Computed values

Li8In4AlGaAs2 in C2/m was studied in PBE+D3(BJ) (remark: doubtful: it includes the strain energy of another functional's geometry), where its energy of mixing from Li4In2GaAs and Li4In2AlAs in the R-3m structure equals -0.024 meV/atom.